Computed values

| Formula | Space group | Case | Theory | Remark | Surface energy [J/m2] |
|---|---|---|---|---|---|
| (010)-oriented Al5Cu2 surface | P-1 | d_slab = 17.0 Å | EAM (force field) | doubtful | 1.3 |